Crystal  Symmetry  Case  Method  Remark  Result
reaction Al(MeCp)I* → Al(MeCp)* + I* on Al-terminated D023-ZrAl3(110)  -  -  optB88-vdW//rev-vdW-DF2  this method puts whole depositions too far uphill  Δ_rE for separately adsorbed species -0.13 eV
ZnInGaO4  R3m  P on Zn's site, ordered model, charge +3, no free-carrier scattering, 1e20 defects/cm³, 300 K, relaxation-time approximation  r2SCAN + T-matrix and Boltzmann transport  this method missed its lab check on dopants that give free carriers; the defect's scattering is probably a little low; the real, disordered material conducts heat much less well  phonon MFP Λ at κ_cum/κ_L = 50% 270 nm
low-cristobalite SiO₂(101) carrying 4.9 single (Q³) SiOH groups per 100 Å²  -  reaction O-W(NtBu)2(NMe2)* + N2H4 → O-W(NtBu)2(NHNH2)* + HNMe2 (co-reactant's ligand exchange; following O-H* + W(NtBu)2(NMe2)2 → O-W(NtBu)2(NMe2)* + HNMe2; the grafted W is bonded to one O of the surface), 1.63 nm² cell  transition-state theory on rev-vdW-DF2//r2SCAN+rVV10  r2SCAN+rVV10 missed its lab check on barriers; a higher saddle may lie on the way; a lower path may exist  decadic logarithm of the unimolecular rate constant (s⁻¹) for reaction of the adsorbed complex at 300 °C 4.1; decadic logarithm of the unimolecular rate constant (s⁻¹) for reaction of the adsorbed complex at 400 °C 5.5
(N_O + F) near the a-SiO₂/a-InGaZnO₄ interface (model 2)  -  1.5 Å into the amorphous InGaZnO4 from interface 1  HSE06  one site in one model; the defect moves or rebonds away from this site; an unsure charge correction; its depth differs with its charge; not checked against measurements  dissociation energy for release of a free F atom, defect charge q = +3 in both initial and final states 4.25 eV
amorphous Si2N2O with 1.7 NH2, 3.4 OH and 3.4 NH per nm²  -  recoil ejection of Si(OH) from the surface, kick along the outward normal to the group Si(OH) as a whole, which has 1 Si-O and 2 Si-N bonds to the surface and whose Si lies 2.26 Å below the highest atom, 1.18 nm² cell at 0 K  RPBE on r2SCAN geometries  not checked against measurements; a learned potential made the glass  neutral Si(OH) removal energy at frozen geometry 12.28 eV
Ir(PF₃) on the Si-terminated IrSi(011) surface (axes b < a < c) with a precoverage of 10.2 P per nm²  -  1.57 nm² cell  rev-vdW-DF2  -  net adsorbate charge (Bader partitioning of the electron density) -0.42 e; ΔWF on adsorption 0.27 eV; ω_max of the adsorbate (harmonic) 826 cm^-1
gallium arsenide  -  nearest-neighbor O_As–Te_As pair, charge +1, spin 1/2, about C1 symmetry  r2SCAN on HSE06 geometries  this charge is never the stable one  total arsenic spin population 0.31 electrons; total gallium spin population 0.59 electrons; total oxygen spin population 0.09 electrons; total tellurium spin population 0.01 electrons
polar orthorhombic HfO₂ (space group 29) with cation-site La at 6.25% and compensating O vacancies on 1.56% of the O sublattice  -  (111) film at -2% biaxial strain, one quasi-random Hf30La2O63 cell, uniform polarization reversal with oxygen crossing the cation planes, through Pbcm  r2SCAN  not checked against measurements  energy barrier to polarisation reversal, ΔE_b 154.8 meV per formula unit; energy difference between the reversed and initial states at fixed dopant positions 13.3 meV per formula unit; spontaneous polarization P_s (half the switched charge along c) 66.4 μC/cm2
NH₂/H-terminated GaN(101̄0) (one NH₂ on each surface Ga, one H on each surface N)  -  band of the scissor of NH2 bonded to Ga (one mode per cell) at the reacting site after the step N-H* + SiMe3(NMe2) → N-SiMe3* + HNMe2, 1.0 nm² cell  PBEsol  not checked against measurements; another conformer than in r2SCAN+rVV10; the product may have lower forms  out-of-plane IR intensity per cell 2.2 km/mol
freestanding AlN thin film with (0001) orientation and 7 cation layers derived from the wurtzite structure (P63mc)  -  2×2 cell, with 3 × (OH⁻ added on the positive face and H⁺ added on the negative face), doped with 1 La for Al per 33 Å² cell, dopants in the outermost cation layer at the polarization's negative face  r2SCAN on r2SCAN+rVV10 geometries  the same calculation in r2SCAN+rVV10 missed its lab check; includes a lasting rearrangement of the host  energy change on moving La from the middle of the film to the given site (negative if favorable) -2.313 eV per La
nickel monoaluminide  No. 221  Ge randomly substituted for Al, 6.1 per 100 lattice sites, or 12% of the Al sites  PBEsol  -  calculated density 6.44 g/cc; relative volume difference from the pristine crystal with the same number of sites (uncertain by 0.5 percentage points or more) 0.8 %
4H-SiC(0001) surface with every top-layer Si capped by one H, after 9.2 H per nm² are exchanged for I  -  removal of one surface atom as SiI3(g), 0.98 nm² cell  r2SCAN+rVV10  not checked against measurements; a rebuilt layer, which a real surface needn't reach; an upper bound; on the hexagonally stacked one of this polytype's two terraces  removal energy of the most easily removed site found, with surface species providing any ligands 0.75 eV
amorphous GaZnO_x (Ga/Zn = 5/1)  -  O atom (bonded to 3 Ga; 3.81 Å from the defect) at interstitial H (charge +1; as a hydroxyl; nearest metals Ga at 2.3 Å, Ga at 2.4 Å, Ga at 2.7 Å, Ga at 2.9 Å and Ga at 3.0 Å)  r2SCAN  such values missed their lab check; a learned potential made the glass  electric quadrupole coupling constant C_Q of the O-17 nucleus 6.58 MHz; electric field gradient asymmetry parameter 0.20
reaction Ir(MeCp)* → Ir(cyclo[C(CH2)CHCHCHCH])* + H* on Ir(211)  -  -  harmonic transition-state theory on optB88-vdW//rev-vdW-DF2  the same calculation in rev-vdW-DF2 missed its lab check on barriers; an adsorbate's ring lies on the surface, and has nearly left its metal  log10 k_b (s⁻¹ per site, unit coverages) at 300 °C 0.4
palladium silicide  No. 189  rhenium diffusion via vacancies, on Pd's site, paired with a vacancy of Pd, rich limits set by the pure elements or spontaneous vacancies, ignoring other compounds  r2SCAN  this method missed its lab check; diffusion in real samples may be far faster  activation energy of diffusion with equilibrium vacancies, Pd-rich 2.78 eV; activation energy of diffusion with equilibrium vacancies, Si-rich 1.74 eV
C on O's site with added F near the interface of amorphous HfO2 on amorphous InGaZnO4  -  3.1 Å into the amorphous InGaZnO4 from interface 1  r2SCAN  one site in one model; includes a wider rearrangement of the stack; an unsure charge correction; not checked against measurements  binding energy of F relative to a free F atom (positive if bound), Fermi level at the VBM of amorphous InGaZnO₄ 2.62 eV; energy released on binding a free F atom, with the Fermi level at mid-gap of amorphous InGaZnO₄ 3.37 eV; energy required to remove the F atom to a free atom, with the Fermi level at the CBM of amorphous InGaZnO₄ 4.13 eV
Mo3Si  Pm-3n  Ni on Si's site  RPBE on r2SCAN geometries  not checked against measurements  defect formation energy of dissolved Ni, chemical potentials fixed by bulk Ni and bulk Si 1.07 eV
the reaction CoCp2(g) + 2 SiH3CH3(g) → CoSi2(s) + 6 C2H2(g) + 5 H2(g)  -  -  optB88-vdW//rev-vdW-DF2  this method missed its lab check, putting depositions too far uphill  electronic energy of reaction 12.28 eV; reaction free energy at 200 °C with each gas at 1 bar 6.04 eV; reaction free energy at 300 °C with each gas at 1 bar 4.94 eV; reaction free energy at 400 °C with each gas at 1 bar 3.81 eV
ordered In₀.₁₂₅Al₀.₈₇₅N  No. 8  vanadium atom occupying an indium lattice site, an ordered alloy  r2SCAN  -  net atomic charge of V from Bader analysis, defect charge state +2 2.03 e; net atomic charge of V from Bader analysis, defect charge state +1 1.88 e; net atomic charge of V from Bader analysis, defect charge state 0 1.66 e
aluminum nitride  -  nearest-neighbor C_N–Ti_Al pair, charge +1, spin 1/2, about C3v symmetry, nucleus: N with 4 Al at 1.89 to 1.90 Å, 3.0 Å from the atom with the most spin, mean of 3 alike  r2SCAN on HSE06 geometries  -  ¹⁴N nuclear quadrupole coupling constant 0.36 MHz; atomic spin population (Voronoi partitioning) 0.056 electrons
(1̄11)-oriented monoclinic ZrO₂ after surface hydroxylation (4.5 × 10¹⁴ OH/cm² in bridging sites)  -  C atom (bonded to 2 H, C and S) of intact adsorbed BuSH, coverage 0.75 per nm²  PBEsol ΔSCF on r2SCAN+rVV10 geometries  not checked against measurements; at best metastable, as a reacted form is lower; a bond of the surface opens  core-level C 1s binding-energy shift (relative to C bonded to 2 H, C and S in gaseous BuSH) -1.22 eV
Ga substituting for Ag at the Σ9 (221)[1-10] symmetric tilt grain boundary in fcc Ag  -  one Ga atom per 0.51 nm² of boundary, pulled along its normal at 0 K with the lateral lattice held, 80-site bicrystal 5.8 Å across at its narrowest with boundaries 14 Å apart, strain counted from the clean bicrystal's length, tension positive  RPBE  not fully relaxed  normal component of stress at 18% extension 3.5 GPa
fluorinated (0001)-oriented alpha-phase Al₂O₃, fluorine areal density 10.2×10¹⁴ cm⁻²  -  reaction Al* + 3 F* + Hdmae(g) → Al vacancy + AlF2(dmae)(g) + HF(g) (dmae = 2-dimethylaminoethoxide) at a top Al atom (originally bonded to 3 F and 3 O), in a rebuilt form of the surface, 1.37 nm² cell  HSE06-D3(BJ)//r2SCAN+rVV10  r2SCAN+rVV10 missed its lab check on which materials etch; the surface has many rebuilt forms, and lower ones may exist  overall reaction energy, normalised to the number of atoms removed 3.68 eV
amorphous indium gallium zinc oxide with an atomic ratio of In:Ga:Zn = 2:1:2  -  In atom (neighbours O at 2.09, 2.12, 2.18 and 2.18 Å; H at 1.81 Å; nearest metal Zn at 2.87 Å; 1.81 Å from the defect) at interstitial H (charge -1; as H on metal; nearest metals In at 1.8 Å, Zn at 1.9 Å, Ga at 2.7 Å, Zn at 2.8 Å and In at 3.6 Å)  HSE06 on r2SCAN geometries  such values missed their lab check, which had only other elements; a learned potential made the glass; usually not the lowest form at this charge; includes a lasting rearrangement of the glass  ¹¹⁵In quadrupolar coupling constant C_Q 294 MHz; electric field gradient asymmetry parameter 0.57